| formula | symmetry | system | method | remark | result |
|---|---|---|---|---|---|
| NH₂/NH-terminated β-Si₃N₄(0001) (6.0 NH₂ nm⁻², 6.0 NH nm⁻²) | - | band of the antisymmetric Si-N stretch of NH bonded to two Si (one mode per cell) at the reacting site before the step N-H* + MoCl5 → N-MoCl4* + HCl, 1.5 nm² cell | r²SCAN+rVV10 | - | average bond length for the stretching mode 1.709 Å; Cartesian harmonic force constant k coupling the two atoms along their bond 20.4 eV/Å² |
| Ru(0001), with a quarter layer of O in hcp hollows (2×2) | - | surface O atom (bonded to Ru, and to C of the adsorbate; 1.0 Å above the adsorbate-free surface's top heavy atom) beside intact adsorbed 1,3-dimethylimidazol-2-ylidene, coverage 0.99 per nm² | RPBE ΔSCF on r²SCAN+rVV10 geometries | its lab check passed, but had no case like this; a bond of the surface opens | O 1s core-electron binding energy (CEBE) from E_F on a scale anchored to one measured line 531.47 eV |
| zinc-blende InAs | F4̄3m | Bi-on-In substitution | HSE | a further charge may be stable; this method missed its lab check | lowest stable charge state 0.00 e |
| monoclinic Ga₂O₃ | - | defect pair of an O-site vacancy and an O-site vacancy, on the O site with 3 Ga neighbours at a mean 1.91 Å and the O site with 3 Ga neighbours at a mean 1.87 Å, net spin 1 μB at charge +1 and 0 μB at charge 0, in a metastable form at charge 0 | DD-r²SCAN | one charge is never the lowest (negative U); one vibration describes it poorly; the host also self-traps holes; such barriers missed their lab check, and real ones can be far lower | Marcus hole-capture barrier, q = 0 1.24 eV |
| monoclinic HfO2(010) between TiN(001) electrodes with 3.7 more O per nm² | - | Hf atom (bonded to 6 O at 1.98 to 2.40 Å; 3.4 Å into the monoclinic HfO2(010) from the electrode's outer plane) in a stack | LAK ΔSCF on r²SCAN geometries | atoms' shifts narrowly missed their lab check; one small model of the interface; the shift's zero is unsure by a few tenths of an eV; the frozen core made Hf's shifts 21% too large in test molecules | core-level shift (CLS) of Hf 4f from its mean binding energy in (010)-oriented monoclinic HfO₂ between 3 and 5.5 Å from the metal -0.35 eV |
| low-density non-crystalline InGaZnO₄ (mass density 5.24 g/cm³) | - | In atom (neighbours O at 2.06, 2.12, 2.12, 2.13 and 2.21 Å; H at 2.14 Å; nearest metal Zn at 3.03 Å; 2.14 Å from the defect) at an O vacancy holding two H (charge +1; as two H on metals; the missing O was bonded to 2 In and 2 Zn; nearest metals In at 2.0 Å, In at 2.2 Å, Zn at 2.2 Å, Zn at 2.3 Å and Ga at 3.4 Å) | r²SCAN | a learned potential made the glass; this method's Ga and In couplings were 30 to 70% too small in two measured radicals; the isotropic part lacks core polarization; this form is never the stable one in HSE06 | ¹¹⁵In isotropic hyperfine coupling constant -42.6 MHz; ¹¹⁵In HFCC (smallest-magnitude principal component) -41.4 MHz; ¹¹⁵In HFCC (intermediate-magnitude principal component) -43.0 MHz; ¹¹⁵In hyperfine coupling tensor principal component (largest in magnitude) -43.4 MHz |
| In on Sn's site beside a vacancy of S in free-standing monolayer 1T-SnS2 | - | - | HSE | not checked against measurements | formation energy when neutral (from solid In, α-Sn and α-S) 1.32 eV |
| tetragonal Hf₀.₅Zr₀.₅O₂ (P42/nmc) | - | clamped to the polar phase's (111) plane at -2% biaxial strain, in its own lowest orientation, one quasi-random Hf16Zr16O64 cell | GGA-PBEsol | the same calculation in r2SCAN+rVV10 missed its lab check; the tetragonal cell is distorted, and is tetragonal only on average | relative energy with respect to the ferroelectric Pca2_1 film 14.8 meV per formula unit |
| gaseous VOF | - | name: fluorooxovanadium | ωB97M-V//ωB97X-D3(BJ) | - | ΔE for cation relaxation from the neutral equilibrium structure -0.69 eV; energy change on structural relaxation of the anion after vertical electron attachment -0.12 eV |
| quartz (SiO₂) | P3₂21 | defect pair of a B-on-Si substitution and the F interstitial, charge -1, spin 1/2, about C1 symmetry, nucleus: F with 1 Si at 1.64 Å, part of the defect, 2.36 Å from the atom with the most spin | PBEsol on HSE06 geometries | in a test radical the isotropic part was over 25% off the all-electron value | ¹⁹F isotropic hfc constant 1.49 MHz; anisotropic hf coupling A_aniso of ¹⁹F (A∥ = A_iso + 2A_aniso) 14.5 MHz |
| Hf(MeCp)2Me(OMe) adsorbed on TiN(111), with a full layer of NH in the places of the next N | - | coverage 0.68 per nm², intact | r²SCAN+rVV10 | an idealized termination | adsorbate net charge from Bader analysis -0.01 e; work function change upon adsorption 0.25 eV |
| thermal ALD of IrSi on Si-terminated IrSi(011) (axes b < a < c) from IrCl(CO)3, then Si2Cl6, then H2 | - | doses: 10 Pa for 2 s then 100 Pa for 10 s then 100 Pa for 10 s, with 5 s purges | a mean-field microkinetic model on r²SCAN+rVV10//rev-vdW-DF2 (worse than guessing on published processes) | this model missed its lab check; growth from the precursor alone may be false; the model has no sink for the precursor's carbon, so any that stays limits growth; some by-products' volatility is assumed; saturation is unsure, as dense layers rebuild the surface; self-limited growth, off the film's composition | net Ir loading per cycle at T = 300 °C 8.3 atoms/nm²; net Si loading per cycle at T = 300 °C 0.50 atoms/nm²; net Ir loading per cycle at T = 400 °C 13 atoms/nm²; net Si loading per cycle at T = 400 °C 0.78 atoms/nm² |
| zinc-blende AlAs | - | C-on-Al substitution, charge +1, no free-carrier scattering, 1e20 defects/cm³, 300 K, relaxation-time approximation | PBEsol (partly with r²SCAN force constants) + T-matrix and Boltzmann transport | the same calculation in r2SCAN missed its lab check on dopants that give free carriers; the defect's scattering is probably a little low | ν at 50% cumulative κ_L 1.5 THz; phonon mean free path at 50% cumulative thermal conductivity 580 nm |
| MoOBr4 adsorbed on Si-terminated tetragonal MoSi2(112) | - | - | rev-vdW-DF2 | the surface itself rearranges; some starts fell apart, so it may be short-lived | shortest Mo–Si bond length between adsorbate and surface 2.53 Å; shortest Mo-Mo bond length at the adsorbate/surface interface 3.32 Å; shortest Br–Si bond length between adsorbate and surface 2.35 Å; shortest O–Si bond length between adsorbate and surface 1.66 Å; longest intra-adsorbate Mo-Br bond length 2.75 Å; intra-adsorbate Mo–O bond length 1.94 Å |
| gas-phase dissociative electron attachment e⁻ + InMeBr2 → InBr2 + CH3⁻ | - | - | ωB97M-V//ωB97X-D3(BJ) | not checked against measurements | thermochemical threshold at 0 K 2.58 eV |
| gas-phase dissociative electron attachment e⁻ + HfCl2(OiPr) → HfCl(OiPr)⁻ + Cl | - | - | r²SCAN-D4//ωB97X-D3(BJ) | not checked against measurements | thermochemical threshold at 0 K 4.67 eV |
| the gas-phase dissociative electron attachment e⁻ + GeMe2(CF3) → GeMe2 + CF3⁻ | - | - | r²SCAN-D4//ωB97X-D3(BJ) | not checked against measurements; a structure keeps a stray imaginary mode | thermochemical threshold at 0 K 0.64 eV |
| originally adsorbate-free Ge(100) with buckled dimer rows in p(2×2) order, with 4.7 Cl nm⁻² added by adsorption | - | 1.28 nm² cell | r²SCAN+rVV10 | this method missed its lab check on level shifts | E_v of the slab's upper half relative to E_vac -6.19 eV; lowest unoccupied state in the upper half of the slab, referenced to the vacuum level -5.36 eV |
| Cu (111), bare | - | reaction SiMe2(nBu)(NMe2) → C8H20NSi* + H* (by C-H scission; SiMe2(nBu)(NMe2) = butyl(dimethylamino)dimethylsilane), 1.48 nm² cell | RPBE//r²SCAN+rVV10 | r2SCAN+rVV10 missed its lab check on barriers; a lower path may exist | activation barrier relative to the adsorbed state 1.58 eV; E_TS relative to the separated reactants 2.56 eV |
| bare Rh(111) | - | surface Rh atom (bonded to 9 Rh, and to O of the adsorbate; 0.1 Å above the adsorbate-free surface's top heavy atom) beside intact adsorbed iPrOH, coverage 1.01 per nm² | r²SCAN+rVV10 | - | lower end of the Rh–Rh bond-length range 2.68 Å; length of the longest rhodium–rhodium bond 2.70 Å; distance from surface Rh to the bonded O atom of the adsorbate 2.22 Å |
| isolated neutral Y–Xe atom pair | - | lowest electronic state found | scalar-relativistic r²SCAN | - | HOMO eigenvalue at an interatomic distance of 0.8 Å -2.94 eV; HOMO eigenvalue at an interatomic distance of 0.9 Å -2.91 eV; HOMO eigenvalue at an interatomic distance of 1 Å -2.94 eV; HOMO eigenvalue at an interatomic distance of 1.1 Å -3.10 eV; HOMO eigenvalue at an interatomic distance of 1.2 Å -2.97 eV; HOMO eigenvalue at an interatomic distance of 1.3 Å -3.28 eV |
| amorphous Ta₂O₅ with 4.7 OH/nm² | - | 3-hexyne adsorbed, 1.27 nm² cell | r²SCAN+rVV10 | one patch of a glass that a learned potential made; the slab has a lower form | shortest adsorbate–surface C–H distance (C of the adsorbate, H of the surface) 2.17 Å; net QTAIM (Bader) charge of the adsorbed species 0.07 e |
| NH3 adsorbed on a free monolayer of MoS2 | - | coverage 0.72 per nm², intact | RPA+rSE@PBEsol//r²SCAN+rVV10 | not checked against measurements; probably bound too strongly, as single excitations are large | E_ads (negative for stable adsorption) -0.18 eV |
| dissociation of gas-phase TiF₄(NH₃) on electron capture into neutral F and a loose fragment complex of overall formula TiF₃(NH₃)⁻ | - | - | PBE0-D3(BJ)//ωB97X-D3(BJ) | not checked against measurements; a ground state's spin is unsure | thermochemical threshold at 0 K 5.20 eV |
| interstitial H in amorphous Ga-Zn-O with an Ga/Zn atomic ratio of 5/1 | - | mean over samples, Fermi level at the conduction band minimum, against ½H2 | r²SCAN | a learned potential made the glass; not checked against measurements | ΔE_f of the most stable configuration among the sites, q = +1 -0.55 eV; formation energy at the energetically preferred site for net charge -1, taking only the hydride form for the -1 state 0.42 eV |
| gas-phase dissociation InMe(Me-amd) → InMe + Me-amd | - | Me-amd: N,N'-dimethylacetamidinato | r²SCAN-D4//ωB97X-D3(BJ) | not checked against measurements | bond dissociation energy at 0 K 1.97 eV |
| wurtzite GaN | - | Be-on-Ga substitution, net spin 1 μB at charge 0 and 0 μB at charge -1 | DD-r²SCAN | this level is far from its measurements; such values missed their lab check | vertical emission energy for recombination of a conduction band electron with the defect in charge state 0 1.72 eV; vertical absorption energy for exciting a valence band electron to the defect at charge 0 1.97 eV |
| the gas-phase ion-pair formation e⁻ + Ir(SiH3) → Ir⁻ + SiH3⁺ + e⁻ | - | - | PBE0-D3(BJ)//ωB97X-D3(BJ) | not checked against measurements | thermochemical threshold at 0 K 9.84 eV |
| BiBr₂⁺ → BiBr⁺ + Br (gas phase) | - | - | ωB97M-V//ωB97X-D3(BJ) | not checked against measurements | E_diss at 0 K 2.07 eV |
| TiN(001)/a-SiO₂/TiN(001) stack with 1.7 additional O atoms per nm² | - | interface 1 | HSE | one small model of the interface; this method failed its lab check | SBH for electrons at the metal/oxide contact 2.65 eV |
| thermal ALD of CoAl on Al/Co-terminated CoAl(110) from Co(EtCp)2, then AlH(CH3)2 | - | doses: 10 Pa for 2 s then 100 Pa for 10 s, with 5 s purges | a mean-field microkinetic model on optB88-vdW//rev-vdW-DF2 (worse than guessing on published processes) | this model missed its lab check; the model has no sink for the precursor's carbon, so any that stays limits growth; no growth of CoAl, with solid C favoured; that may be false, as this functional puts deposition too far uphill; the co-reactant alone keeps depositing its own metal; not yet steady | net Al loading per cycle at T = 200 °C 0.10 atoms/nm²; net Co loading per cycle at T = 200 °C 0.00 atoms/nm² |
| homogeneous gas reaction in which Ni(CO)₃ oxidatively adds HCl to afford NiHCl(CO)₃ | - | - | PW6B95-D3(BJ) on a saddle from the learned potential OrbMol-v2 | not checked against measurements; DFT didn't confirm this saddle | singlet TS electronic energy with respect to the isolated reactants 64.0 kJ/mol |